Computed values

Calculations on amorphous SiO<sub>2</sub>/largely crystalline HfO<sub>2</sub> with a mixed oxide layer of 75% Ge and 25% Ca with r²SCAN (remark: a learned potential made the glass) yield a threshold shift of -0.260 V, an added thickness of 2.516 Å and an energy per cation from its crystalline oxide of -0.003 eV.
With r2SCAN+rVV10, we obtain for tetragonal WSi<sub>2</sub> (001)/rock-salt LuN (100) (remark: this method failed a lab check: work of separation) a work of separation of 3.22 J/m².